## aluminum nitride, N-N pair (N_i–N_i), charge +1, spin 1/2, about C1 symmetry, nucleus: Al with 4 N at 1.87 to 1.88 Å, 2.76 Å from the atom with the most spin
HSE results
quadrupole coupling eQVzz/h of ²⁷Al: 4.95 MHz
field-gradient asymmetry η: 0.72
net spin on the atom (in its Voronoi cell): 0.011 electrons
net s spin on the atom (in its PAW sphere): 0.003 electrons
net p spin on the atom (in its PAW sphere): 0.005 electrons
net d spin on the atom (in its PAW sphere): 0.002 electrons

## alpha-alumina (space group R-3c, no. 167), substitutional Sc impurity at the Al site (Sc_Al), charge +1, spin 1/2, about C1 symmetry, nucleus: Al with 6 O at 1.82 to 2.01 Å, 2.01 Å from the atom with the most spin
DD-PBE0 on HSE06 geometries results
quadrupole coupling eQVzz/h of ²⁷Al: 3.89 MHz
net spin on the atom (in its Voronoi cell): -0.005 electrons